Computed values

AlGeSb (R-3m) by r2SCAN → V/N 28 A^3/atom
In2Ga4SbP5 (Cm) by HSE06 → theoretical band gap Eg 0.6 eV